DFT results

| Crystal | Space group | System | Method | Result |
|---|---|---|---|---|
| RbKSe5 | Cm | (010) surface, 12.6 Å film | r2SCAN | electron affinity χ 3.45 eV |
| Cd3Hg3S2Te4 | Pm, No. 6 | Cl_Te (site 2 of 4), 1-in-8 replacement | PBEsol+D3(BJ) | calculated gap between the highest occupied and lowest unoccupied levels 0.000 eV |
| scandium monochloride | R-3m, No. 166 | - | r2SCAN+D3(BJ) | D(E) averaged from about 0.2 eV below to about 0.2 eV above EF 1.620 states/eV per atom; average vF 1.110 10⁵ m/s |
| HZO | I41md, No. 109 | V_O[0] (site 3 of 5), simulation box of 48 atoms | r2SCAN | largest displacement of a host atom 0.082 angstrom |